[r²SCAN+rVV10] α-cristobalite SiO2(101) slab bearing 4.9 single silanols (≡Si-OH) per square nanometer of surface, band of the O-H stretch of weakly hydrogen-bonded OH bonded to Si (one mode per cell) at the reacting site before the step Si-O-H* + HfCl4 → Si-O-HfCl3* + HCl (earlier: SiCl4 binds at O-H and loses Cl as HCl, then H2O replaces the grafted group's Cl with OH, releasing HCl (three times)), 1.6 nm² per periodic cell (remark: such values missed their lab check in r2SCAN+rVV10; rough for a hydrogen-bonded group): 0→1 transition wavenumber (Morse oscillator estimate) = 3565 cm-1
[r²SCAN+rVV10] amorphous InGaZnO4 with 6.9 OH per nm², band of the O-H stretch of weakly hydrogen-bonded OH bonded to two Zn (one mode per cell) at the reacting site before the step O-H* + O-MoO2Cl* → (O)2MoO2* + HCl (earlier: MoO2Cl2 binds at O-H and loses Cl as HCl), 1.2 nm² cell (remark: such values missed their lab check in r2SCAN+rVV10; one small patch, and a learned potential made the glass; rough for a hydrogen-bonded group): 0→1 transition wavenumber (Morse oscillator estimate) = 3530 cm-1